Calculated properties

r2SCANh predicts that monoclinic Mg₆Nb₅O₁₇(PO₄) (#7) has a net magnetization of 0.00 μ_B/atom.